Simulation summary

Ag2CuSn in P2_1/m, monoclinic by DFT (PBEsol) => energy of formation -0.01 eV per atom
ordered Mg0.5Cd0.25Zn0.25O in P3m1, trigonal, P3m1 order with 20% unlike pairs by MACE-MPA-0+D3(BJ) (machine-learned potential) => energy of formation -2.07 eV per atom